DFT results

crystal; space group; system; functional; remark; result
Ba5Ga2Al3Sn; P-6m2; neutral Ga_Sn center, 44-atom cell; DFT (LDA); doubtful; DOS within ~0.4 eV of EF 0.498 states/eV per atom
Ta6FeIr; Pm-3; -; BEEF-vdW; -; calculated E_gap 0.0 eV
Y2Ta2C3; C2/m; -; DFT (PBEsol); -; "DOS within ~0.2 eV of EF 0.476 states/eV per atom; G_Hill 115.2 GPa; Hill-averaged Young's modulus 279.7 GPa; VRH Poisson's ratio 0.214; aggregate compressional wave velocity VP 5.930 km/s; polycrystalline shear wave velocity 3.577 km/s"
MnNiSe2; P-3m1; (10-10)-oriented surface, 6.3 Å film; r2SCAN+rVV10; -; calculated E_gap 0.0 eV
Al2Si2O7; P21/c; -; DFT (r2SCAN); -; average volume per atom 10 Å³ per atom
Ca4Cu6AlInSn8; I-42m; -; DFT (r2SCAN); -; E_f -0.3 eV atom⁻¹
HfTi2Si2; P4/mbm; (1 0 0)-oriented surface, 10.3 Å film; DFT (r2SCAN); -; "nearest-neighbor distance averaged over all atoms 2.540 Å; slab thickness between the outermost nuclei 8.944 Å; shortest interatomic distance 2.385 Å"
Tl2MnSnTe4; I-42m; neutral V_Sn center, 32-atom cell, from the pure elements; SevenNet-l3i5 (machine-learned potential); not the ground state; E_form 1.9 eV
Ge2SiN4; R3m; B_Si center (4-fold site), 1 in 4; SevenNet-0 (machine-learned potential); -; ΔE_sub 3.2 eV
Zr2PdNi3Al2; P3m1; Sn_Al center (next to 3 Ni and 3 Pd), 1 in 8; MS0; -; DOS within ~0.4 eV of EF 0.571 states/eV per atom
GeTiTe3; -; neutral V_Ti center in a sheet, 30-atom cell; DFT (r2SCAN); -; work function 5.1 eV
Mg2La2ZnCdIn2; P-4m2; -; DFT (r2SCAN); -; "volumetric mass density 6.017 g/cc; nearest-neighbor distance averaged over all atoms 3.183 Å; Zn–neighbour distance averaged over the 8 closest atoms 3.178 Å; Cd–neighbour distance averaged over the 8 closest atoms 3.230 Å"
Cd2HgSSe2; Cmc21; (0 1 0)-oriented surface, 3.7 Å film; DFT (PBEsol); -; conduction band minimum below the vacuum level 4.1 eV
Pt2CuIn4; R-3m; -; DFT (LDA); -; DOS within ~0.4 eV of EF 0.442 states/eV per atom
Hf2S3Te; Pm; two-dimensional (2D) nanosheet, 2 layers; rVV10; -; DOS within ~0.2 eV of EF 0.091 states/eV per atom
BaSrTi2O6; Imm2; -; DFT (PBEsol); -; "volumetric mass density 5.644 g/cc; nearest-neighbor distance averaged over all atoms 2.069 Å; unit-cell edge length a 5.581 Å; unit cell dimension b 7.854 Å; c-axis length 5.593 Å; Ba–neighbour distance averaged over the 12 closest atoms 2.789 Å"